InTaO$_{4}$ (010)/PtF$_{4}$ (010) interface
functional: r²SCAN+rVV10
work of separation: 0.453 J m⁻²
minimum distance across the interface d$_{min}$: 2.28 Å
interface dipole: -2.28 eV

Ta$_{2}$O$_{5}$ (100)/YScO$_{3}$ (110) interface
functional: r²SCAN+rVV10
work of separation: 1.92 J m⁻²
minimum distance across the interface d$_{min}$: 1.99 Å
interface dipole: 2.17 eV

Zr (0001)/cubic ZrO$_{2}$ (111) interface
functional: r²SCAN+rVV10
minimum distance across the interface d$_{min}$: 2.23 Å
interface dipole: 0.553 eV

Al$_{0.375}$Ga$_{0.625}$As$_{0.4375}$Sb$_{0.5625}$/In$_{0.5}$Ga$_{0.5}$As$_{0.9375}$Sb$_{0.0625}$ heterojunction, (001) orientation, at the in-plane lattice constant of InP
functional: HSE06+SOC
conduction band lineup (In$_{0.5}$Ga$_{0.5}$As$_{0.9375}$Sb$_{0.0625}$ measured from Al$_{0.375}$Ga$_{0.625}$As$_{0.4375}$Sb$_{0.5625}$): -0.853 eV
valence band lineup (Al$_{0.375}$Ga$_{0.625}$As$_{0.4375}$Sb$_{0.5625}$ measured from In$_{0.5}$Ga$_{0.5}$As$_{0.9375}$Sb$_{0.0625}$): 0.203 eV
theoretical bandgap of Al$_{0.375}$Ga$_{0.625}$As$_{0.4375}$Sb$_{0.5625}$: 1.21 eV
theoretical bandgap of In$_{0.5}$Ga$_{0.5}$As$_{0.9375}$Sb$_{0.0625}$: 0.562 eV

NdScO$_{3}$ (100)/CuGaSe$_{2}$ (110) interface
functional: r²SCAN+rVV10
work of separation: 1.14 J m⁻²
minimum distance across the interface d$_{min}$: 1.89 Å
interface dipole: -1.27 eV

trigonal Si$_{3}$N$_{4}$ (10$\bar{1}$0)/Bi$_{2}$In$_{4}$S$_{9}$ (100) interface, fit 2
functional: r²SCAN+rVV10
work of separation: 0.828 J m⁻²
minimum distance across the interface d$_{min}$: 2.05 Å
interface dipole: 0.224 eV

CoAl (110) deposited on MoC (10$\bar{1}$0)
functional: r²SCAN+rVV10
work of separation: 4.43 J m⁻²
W$_{adh}$ (upper limit 2 × metal surface energy): 4.43 J m⁻²
equilibrium contact angle: 48.9 degrees
interlayer distance at the interface: 1.61 Å

Fm-3m MgO(100) on Fm-3m PbTe(100)
functional: r²SCAN+rVV10 with HSE06 band edges
valence band lineup (MgO measured from PbTe): -1.92 eV
conduction band lineup (MgO measured from PbTe): 4.38 eV

R-3m RbLuO2(10-11) on P42/mnm SnO2(110), fit 2
functional: r²SCAN+rVV10
work of separation: 1.57 J m⁻²
minimum distance across the interface d$_{min}$: 2.05 Å
interface dipole: -4.83 eV

LuNbO$_{4}$ (110)/BaMg$_{2}$Bi$_{2}$ (10$\bar{1}$1) interface, fit 2
functional: r²SCAN+rVV10
work of separation: 0.908 J m⁻²
minimum distance across the interface d$_{min}$: 2.03 Å
interface dipole: -1.17 eV

trigonal La$_{2}$O$_{3}$ (0001) on top of Tb$_{2}$O$_{2}$Te (101)
functional: r²SCAN+rVV10 with HSE06 band edges
remark: 4f levels left out
valence band lineup (La$_{2}$O$_{3}$ measured from Tb$_{2}$O$_{2}$Te): -2.66 eV
conduction band lineup (La$_{2}$O$_{3}$ measured from Tb$_{2}$O$_{2}$Te): 0.848 eV

Ag (111)/Te (10$\bar{1}$0) interface
functional: r²SCAN+rVV10
remark: this method failed a lab check: work of separation
work of separation: 0.853 J m⁻²

LaSeF (10$\bar{1}$0) on top of CaSe (100)
functional: r²SCAN+rVV10 with HSE06 band edges
valence band lineup (LaSeF measured from CaSe): -0.0829 eV
conduction band lineup (LaSeF measured from CaSe): -0.481 eV

Fm-3m MgO(100) on F-43m InAs(110)
functional: r²SCAN+rVV10
work of separation: 0.316 J m⁻²
minimum distance across the interface d$_{min}$: 2.97 Å
interface dipole: -0.256 eV

α-FeSi$_{2}$/Ge (100) metal-semiconductor junction
functional: r2SCAN
interface energy per unit area: 1.67 J m⁻²

CuMnAs (001)/bcc W (110) interface
functional: r²SCAN+rVV10
work of separation: 4.70 J m⁻²
minimum distance across the interface d$_{min}$: 2.55 Å
work function of CuMnAs minus that of W: -0.237 eV

Cd0.75Zn0.25Se/Zn0.4375Cd0.125Mg0.4375Se heterojunction, (001) orientation, at the in-plane lattice constant of Cd0.75Zn0.25Se
functional: HSE06+SOC
conduction band lineup (Zn0.4375Cd0.125Mg0.4375Se measured from Cd0.75Zn0.25Se): 0.665 eV
valence band lineup (Cd0.75Zn0.25Se measured from Zn0.4375Cd0.125Mg0.4375Se): 0.241 eV
theoretical bandgap of Cd0.75Zn0.25Se: 1.54 eV
theoretical bandgap of Zn$_{0.4375}$Cd$_{0.125}$Mg$_{0.4375}$Se: 2.44 eV

Tc (0001)/LiZnP (110) stack
functional: r²SCAN+rVV10 with HSE06 band edges
remark: this method failed a lab check: a barrier's change between two metals on one substrate
electron injection barrier: 0.557 eV
hole injection barrier: 1.29 eV

P63mc ZnO(10-10) on Pmc21 AlInN2(010) [wurtzite (10-10)]
functional: r²SCAN+rVV10
work of separation: 3.03 J m⁻²
minimum distance across the interface d$_{min}$: 1.98 Å
interface dipole: 0.316 eV

CoAl (110)/Pt$_{2}$Si (112) interface, fit 3
functional: r²SCAN+rVV10
work of separation: 3.71 J m⁻²
minimum distance across the interface d$_{min}$: 2.36 Å
work function of CoAl minus that of Pt$_{2}$Si: -0.373 eV

R-3m Sr3P2O8(0001) on P63/mmc InSe(0001)
functional: r²SCAN+rVV10
work of separation: 0.267 J m⁻²
minimum distance across the interface d$_{min}$: 3.22 Å
interface dipole: -0.299 eV

AgInS$_{2}$ (101)/CuGaSe$_{2}$ (101) interface, fit 2
functional: r²SCAN+rVV10
work of separation: 1.38 J m⁻²
minimum distance across the interface d$_{min}$: 2.26 Å
interface dipole: 0.188 eV

InTe (111)/TlErS$_{2}$ (0001) stack
functional: r²SCAN+rVV10 with HSE06 band edges
remark: this method failed a lab check: a barrier's change between two metals on one substrate; 4f levels left out
electron injection barrier: 1.57 eV
hole injection barrier: 0.245 eV

VB$_{2}$ (10$\bar{1}$1)/GeSe (100) interface, fit 2
functional: r²SCAN+rVV10
remark: this method failed a lab check: work of separation
work of separation: 0.822 J m⁻²

a-Al$_{0.6}$Ca$_{0.4}$O$_{1.3}$/GaN stack
functional: r2SCAN
remark: a learned potential made the glass
dielectric film density: 2.80 g/cc
ε$_{∞}$ of the gate dielectric: 2.75

Al (110)/Mg$_{2}$Ge (111) interface
functional: r²SCAN+rVV10
remark: this method failed a lab check: work of separation
work of separation: 1.09 J m⁻²

amorphous SiO$_{2}$/HfO$_{2}$ stack with a layer of yttrium oxide
functional: r2SCAN
remark: a learned potential made the glass
threshold voltage shift: -0.468 V
thickness gain: 2.57 Å
energy relative to the crystalline oxide, normalised per cation: -0.048 eV

YSe (100)/Sb$_{2}$S$_{3}$ (100) stack
functional: r²SCAN+rVV10 with HSE06 band edges
remark: this method failed a lab check: a barrier's change between two metals on one substrate
electron injection barrier: 0.303 eV
hole injection barrier: 1.48 eV

ZnO (11$\bar{2}$0)/SrWO$_{4}$ (001) interface
functional: r²SCAN+rVV10
work of separation: 1.36 J m⁻²
minimum distance across the interface d$_{min}$: 2.00 Å
interface dipole: 0.0959 eV

Hf (0001)/hexagonal Si$_{3}$N$_{4}$ (10$\bar{1}$0) interface, fit 2
functional: r²SCAN+rVV10
remark: this method failed a lab check: work of separation
work of separation: 3.86 J m⁻²

MnIr (112)/YAlO$_{3}$ (001) stack
functional: r²SCAN+rVV10 with HSE06 band edges
remark: this method failed a lab check: a barrier's change between two metals on one substrate
electron injection barrier: 4.08 eV
hole injection barrier: 3.28 eV

F-43m CdS(111)A on R-3m Bi2Se3(0001)
functional: r²SCAN+rVV10
work of separation: 0.376 J m⁻²
minimum distance across the interface d$_{min}$: 2.98 Å
interface dipole: 0.397 eV